DFT (r2SCAN) predicts that beta-bismuth iron oxide (at 6 GPa) (remark: not the ground state) has an a-axis length of 5.618 Å, a cell parameter along the b axis of 7.738 Å, a length of lattice vector c of 5.390 Å, a crystal density of 8.868 g cm⁻³, a mean NN distance of 2.065 Å and a min. Fe–1NN distance of 2.011 Å. Experiment gives BiFeO3 (rhombohedral R3c) at ambient pressure a density of 8.33 g/cm³ (powder, X-ray density, XRD Rietveld).
DFT (PBEsol) predicts that La2MoO6 (space group I-42m) (at 6 GPa) (remark: doubtful) has a m_h* (harmonic average over directions) of 1.968 m0.
DFT (r2SCAN) gives Ba₂LaIrO₆ (space group C2/m) (-1% biaxial strain in the (001) plane) a net magnetization of 0.20 μB/atom.
r²SCAN+D3(BJ) gives C₃H₂₀N₄S₁₀ (space group Fmm2) (at 1.5 GPa) a min. optical phonon freq. at Γ (imag. as negative) of 24.32 cm⁻¹.